First-principles data

ZrSe2 (space group No. 166)
functional: rev-vdW-DF2
E_form: -1.35 eV per atom